DFT results

Within r²SCAN+U, orthorhombic V2SiO4(010) [Pnma] (terminated by a half layer of V, with O beneath) is found to have a surface energy of 1.61 J/m2.
Within r²SCAN with HSE06 band edges, an oxygen antisite on the nitrogen site in sinoite (Si2ON2) (remark: further charges may be stable) is found to have an emission width at 300 K (hole capture at charge -1) of 0.78 eV.
A lanthanum dopant on a tantalum site in orthorhombic Ta3N5 (8f (0, 0.13, 0.56)) was studied in DD-RSH-CAM, where its transition level above valence band (+4/0) equals 0.78 eV, its transition level below conduction band (+4/0) equals 1.57 eV, its transition level above valence band (0/-2) equals 1.51 eV and its transition level below conduction band (0/-2) equals 0.84 eV.
A lithium dopant on a strontium site in cubic Sr6TiO8 [Fm-3m] was studied in r²SCAN with HSE06 band edges, where its zero phonon line (electron capture at charge 0) equals 3.64 eV, its relaxation energy (electron capture at charge 0) equals 1.21 eV, its mean phonon energy (electron capture at charge 0) equals 49 meV, its lower bound on the Huang Rhys factor (electron capture at charge 0) equals 24.5, its classical barrier to nonradiative capture (electron capture at charge 0) equals 1.22 eV and its emission peak if radiative (electron capture at charge 0) equals 2.43 eV.
A substitutionally disordered alloy of Cu2V0.5As1.5O7 [C2/c] was studied in HSE06 hybrid DFT, where its computed band gap equals 3.70 eV.
The complex formed by a zinc antisite on the gallium site and a tin dopant on a gallium site in monoclinic InGaZnO4 [P2/m] (chemically ordered alloy) was studied in HSE06 hybrid DFT, where its binding energy (positive if they attract) (Fermi level at the valence band's top) equals 0.06 eV, its binding energy (positive if they attract) (Fermi level at mid-gap) equals 0.55 eV, its binding energy (positive if they attract) (Fermi level at the conduction band's bottom) equals 0.55 eV and its binding energy (positive if they attract) (between neutral defects) equals 2.92 eV.
A tungsten monovacancy in double perovskite Ba2MgWO6 [Fm-3m] was studied in HSE06 hybrid DFT, where its transition level above valence band (-2/-6) equals 2.81 eV and its transition level below conduction band (-2/-6) equals 1.51 eV.
Within HSE06 hybrid DFT, a selenium antisite on the cadmium site in tetragonal CdZn3Se4 [P-4m2] (remark: further charges may be stable) is found to have a transition level above valence band (+2/+1) of 0.02 eV, a transition level below conduction band (+2/+1) of 2.08 eV, a transition level above valence band (+1/0) of 0.44 eV, a transition level below conduction band (+1/0) of 1.67 eV, a transition level above valence band (0/-2) of 1.76 eV and a transition level below conduction band (0/-2) of 0.35 eV.